Calculated properties

Nb2Ni7 (C2/m)
functional: rMS-RPBEl
remark: doubtful: it includes the strain energy of another functional's geometry
enthalpy of formation: -0.27 eV per atom

Ti4SnN2O (P-6m2)
functional: r²SCAN
enthalpy of formation: -1.73 eV per atom